DFT results

PBEsol gives HfSiC2 [P3m1, trigonal] a density of states within about 0.4 eV of the Fermi level of 0.388 states/eV per atom.
LAK gives Pb2CGe [P-4m2, tetragonal] a volume of 27 Å³ per atom.